| Formula | Space group | Case | Theory | Result | lab value |
|---|---|---|---|---|---|
| RbF | Pm-3m | - | r²SCAN+rVV10 | ΔH_f -2.89 eV atom⁻¹ | RbF (Fm-3m): formation enthalpy -549 kJ/mol (298 K) |
| V2O5 | Pmmn | - | r²SCAN+rVV10 | E_ST (electron) 0.14 eV; depth of the electron polaron state below the conduction band minimum 0.48 eV | - |
| Ba2NbO4 | I4/mmm | - | r²SCAN+rVV10 | site magnetic moment (max.) 0.26 μ_B; μ_0M 0.00 T; unsigned degree of spin polarisation at E_F 0.00 %; ferromagnetic stabilization energy relative to the lowest competing magnetic order -10 meV per magnetic atom | - |
| δ′-NbN | P63/mmc | - | DFT (r2SCAN) | mass per unit volume 8.19 g/cc; E_coh 6.74 eV atom⁻¹; electronic density of states at the Fermi level N(E_F) 0.308 per eV per atom | NbN (NaCl type, Fm-3m): density 8.4 g/cm³; NbN (phase not stated): cohesive energy 347 kcal/mol |
| Pt3InSn5 | Imm2 | - | DFT (r2SCAN) | incompressibility 106 GPa | - |
| HgCdS2 | P3m1 | - | hybrid DFT (HSE06) | calculated band gap 1.18 eV | - |
| Pt2ThO4 | I4_1/a | - | DFT (r2SCAN) | incompressibility 203 GPa | - |
| BaInCl | R-3m | - | r²SCAN+rVV10 | shear modulus 17 GPa; Young's modulus of elasticity 45 GPa | - |
| ZnBeSe2 | Pmn21 | (160) surface | DFT (r2SCAN) | surface energy γ 0.40 J m-2 | - |
| Ca3Au4(BF4)2F24 | P3 | - | r²SCAN+rVV10 | incompressibility 12 GPa | - |
| Na3GeTe3 | P21/c | - | r²SCAN+rVV10 | calculated band gap 1.62 eV | - |
| BeAl2GeAs4 | I-42m | - | DFT (r2SCAN) | net spin moment 0.00 μ_B/atom | - |
| TlBaI3 | Pnma | - | hybrid DFT (HSE06) | calculated band gap 3.48 eV | - |
| MgPt2Si (10-13) surface | P6_3/mmc | - | DFT (r2SCAN) | WF 4.52 eV | - |
| vanadium dioxide | I4/m | - | DFT (r2SCAN) | ΔH_f -2.56 eV atom⁻¹ | VO2 (α): formation enthalpy -715.5 kJ/mol (298 K) |
| Mg6PtO8 | Cmcm | ion: Cu, by: interstitial, directions: 1 | HSE06 (on a learned potential's structures, which DFT didn't relax again where its forces were small, with any size correction from that potential's own relaxations, and in HSE06's lattice) | HSE06-calculated migration energy E_m of Cu_i along the easiest route 4.43 eV | - |